First-principles data

* ZrNi2Ga on a BeTe (001) substrate: r2SCAN interfacial energy σ 0.31 J m-2